First-principles data

Compound	Case	Theory	Remark	Total electron-impact ionization cross section at 12 eV [Å²]	Total electron-impact ionization cross section at 15 eV [Å²]	Total electron-impact ionization cross section at 20 eV [Å²]	Total electron-impact ionization cross section at 30 eV [Å²]	Total electron-impact ionization cross section at 50 eV [Å²]	Total electron-impact ionization cross section at 70 eV [Å²]
gaseous TiCl3(OCH2CF3)	name: trichloro(2,2,2-trifluoroethoxo)titanium	binary-encounter-Bethe (BEB) theory on G0W0 levels//ωB97X-D3(BJ)	not checked against measurements	0.0776	2.00	6.36	13.3	19.6	21.5
gaseous BCl2(OEt)	name: dichloro(ethoxy)borane	binary-encounter-Bethe (BEB) theory on G0W0 levels//ωB97X-D3(BJ)	not checked against measurements	0.0596	1.46	4.89	10.0	14.4	15.4